First-principles data

LaCuAg3Si2 (space group Amm2, No. 38) (+3% biaxial strain in the (001) plane) was studied in OFR2, where its density of states within about 0.2 eV of the Fermi energy equals 0.360 states/eV per atom.
Within PBEsol, X2 phase Y2SiO5 (+1.5% biaxial strain in the (010) plane, other dimensions held) (remark: doubtful) is found to have a hole eff. mass (directional harmonic avg.) of 1.819 m_e.
LiS8 (space group Cm) was studied in PBEsol, where its atomic volume equals 20.7 Å3/atom.
VRu2Ga (space group Pm-3m, No. 221) was studied in r2SCAN, where its atomic volume equals 13.4 Å3/atom.
TaTi3C2Ge2 (space group Pmm2) was studied in MS0, where its formation energy equals -0.32 eV per atom.
RuNiCu (space group Imm2, No. 44) (+2.4% uniaxial strain along [010]) was studied in PBEsol, where its atomic volume equals 11.9 Å3/atom.
Ca2Ag2STeF2 (space group P4mm, No. 99) was studied in rev-vdW-DF2, where its effective mass of electrons equals 0.28 m_e.
Mn3NbZn8 (space group P3m1, No. 156) (at 15 GPa) was studied in r2SCAN, where its cell parameter a equals 4.800 Å, its length of lattice vector c equals 7.798 Å, its density equals 8.335 g/cm³, its nearest-neighbor distance averaged over all atoms equals 2.489 Å, its minimum first-shell coordination distance d_min of Mn equals 2.740 Å and its longest Mn–X distance (X = first-shell neighbor) equals 2.984 Å.
Within PBEsol, Mn3Sn (space group P63/mmc, No. 194) is found to have a formation energy of 0.10 eV per atom.
AlInCl6 (space group C2/c, No. 15) was studied in r²SCAN+D3(BJ) (remark: doubtful: it includes the strain energy of another functional's geometry), where its formation energy equals -1.62 eV per atom.
IrCo8 (space group I4/mmm, No. 139) (at 4 GPa) was studied in PBEsol+DMFT, where its calculated bandgap equals 0.00 eV.
Within HSE06, TaMnCoAl (space group F-43m) (+0.8% biaxial strain in the (110) plane) is found to have a calculated bandgap of 1.42 eV.